DFT results

- Hf6BP2 (P-62m): r2SCAN meta-GGA (remark: metallic, and in good metals electrons carry most of the heat) bulk over shear modulus 1.52, longitudinal sound speed 4.95 km/s, transverse sound speed 2.93 km/s, mean sound speed 3.24 km/s, Debye temperature 375 K, minimum lattice thermal conductivity 0.91 W/(m K)
- Ca6Au5Bi (Cmmm): r2SCAN meta-GGA (remark: metallic, and in good metals electrons carry most of the heat) bulk over shear modulus 2.18, longitudinal sound speed 3.21 km/s, transverse sound speed 1.71 km/s, mean sound speed 1.91 km/s, Debye temperature 196 K, minimum lattice thermal conductivity 0.44 W/(m K)
- C6H8CuIN2 (P21/c): r2SCAN+rVV10 bulk over shear modulus 2.48, longitudinal sound speed 3.46 km/s, transverse sound speed 1.77 km/s, mean sound speed 1.98 km/s, Debye temperature 267 K, minimum lattice thermal conductivity 0.80 W/(m K)
- Er-211 (Er-211): r2SCAN meta-GGA bulk over shear modulus 1.84, longitudinal sound speed 5.33 km/s, transverse sound speed 2.99 km/s, mean sound speed 3.33 km/s, Debye temperature 418 K, minimum lattice thermal conductivity 1.1 W/(m K)
- Cs2Ag2ZrTe4 (C222): r2SCAN+rVV10 bulk over shear modulus 1.77, longitudinal sound speed 2.68 km/s, transverse sound speed 1.52 km/s, mean sound speed 1.69 km/s, Debye temperature 152 K, minimum lattice thermal conductivity 0.29 W/(m K)
- Sr4Zn3Ge (Pmm2): r2SCAN meta-GGA (remark: metallic, and in good metals electrons carry most of the heat) bulk over shear modulus 1.82, longitudinal sound speed 3.48 km/s, transverse sound speed 1.96 km/s, mean sound speed 2.18 km/s, Debye temperature 207 K, minimum lattice thermal conductivity 0.42 W/(m K)
- CuPtPS2 (Cmc21): r2SCAN meta-GGA bulk over shear modulus 2.30, longitudinal sound speed 5.37 km/s, transverse sound speed 2.82 km/s, mean sound speed 3.15 km/s, Debye temperature 368 K, minimum lattice thermal conductivity 0.94 W/(m K)
- Hf3Co2In3 (P-62m): r2SCAN meta-GGA (remark: metallic, and in good metals electrons carry most of the heat) bulk over shear modulus 1.77, longitudinal sound speed 4.39 km/s, transverse sound speed 2.49 km/s, mean sound speed 2.77 km/s, Debye temperature 312 K, minimum lattice thermal conductivity 0.74 W/(m K)